Simulation summary

ScZr3O (Pm-3m) by anisotropic Eliashberg theory in r²SCAN => Tc (anisotropic Eliashberg, r2SCAN, any SOC correction included) 8.1 K
LuYO2(O2) (Cm) by HSE06 => computed smallest valence-to-conduction band separation at the same k-point 5.96 eV
Mo3Fe3C (Fd-3m) by r2SCAN => formation energy from the elements 0.00 eV atom⁻¹
ordered Cd0.8Zn0.2S (Cmc21) by r²SCAN+rVV10 => volume per atom 23.8 Å³/atom
Al2SeO6 (P42/mnm) by HSE06 => net spin moment 0.00 Bohr magnetons per atom
ZnAlON (Pmc21) by AMSET without the carriers' screening of phonons (r²SCAN's bands fitted to HSE06's, with spin-orbit coupling) => relative contribution of polar optical phonons to hole scattering in the pure crystal at room temperature 70 %, AMSET p-type PF_best/PF_worst at room temperature and the optimal doping for the best axis 135.5, AMSET best-axis power factor S²σ at optimal hole doping at room temperature 16.6 μW/(cm K²), hole conductivity σp from AMSET (10¹⁹ holes/cm³, 300 K) 26 S/cm, hole drift mobility μ computed using AMSET at a carrier density of 10¹⁹ cm⁻³ and 300 K 16 cm² V⁻¹ s⁻¹
CdBeS2 (110) (I-42d) by r²SCAN+rVV10 => γ_surf 0.69 J/m²
CaGe2O5 (P-1) by DD-RSH-CAM with spin-orbit coupling => computed excess of the smallest direct bandgap over the fundamental bandgap at the DD-RSH-CAM level 0.04 eV
HfVB4 (P6/mmm) by r²SCAN with the coupling to phonons => electronic heat capacity coefficient γel (r2SCAN functional) 5.66 mJ/(mol K²)
YAl3O6 (C2/c) by HSE06 => computed bandgap 6.25 eV
Cu2HgSiTe2Se2 (Fmm2) by r2SCAN => crystallographic density Dx 6.32 g/cm^3, energy of cohesion 3.05 eV atom⁻¹
kesterite Ag2ZnSiS4 by r²SCAN+rVV10 => rigidity modulus 17 GPa, Young's modulus 46 GPa